First-principles data

The reaction O-AlCl2* + H2O2 → O-AlCl(OOH)* + HCl (co-reactant's ligand exchange; following O-H* + AlCl3 → O-AlCl2* + HCl; the grafted Al is bonded to one O and one OH of the surface) on low-cristobalite SiO2(101) carrying 4.9 single (Q³) SiOH groups per 100 Å² (1.63 nm² surface cell) was studied in r2SCAN+rVV10, where its highest occupied level of the slab (after the step, with any gaseous product gone, relative to vacuum) equals -7.39 eV, its lowest unoccupied level of the slab (after the step, with any gaseous product gone, relative to vacuum) equals -2.02 eV and its change in the cell's outward dipole (after the step, with any gaseous product gone, from the surface before the step) equals 0.46 e Å.